Simulation summary

formula; case; method; remark; initial-state O 1s core-level shift (CLS) from the mean O binding energy in the defect-free film [eV]; O 1s binding energy shift in the initial-state approximation, relative to the same atom without the defect [eV]
amorphous InGaZnO4 of low density (4.75 g/cm³); "O atom (bonded to 3 In and 1 Zn; 3.38 Å from the defect) at an O vacancy holding one H (charge +1; as H on metal; the missing O was bonded to 1 In, 1 Ga and 1 Zn; nearest metals Zn at 1.8 Å, Ga at 2.2 Å, In at 2.2 Å, Ga at 3.2 Å and Zn at 3.7 Å)"; r2SCAN; "not checked against measurements; a learned potential made the glass; without the cell's charged background, about 0.2 eV higher per unit of positive charge; with the core hole its sign may differ"; 0.14; 0.15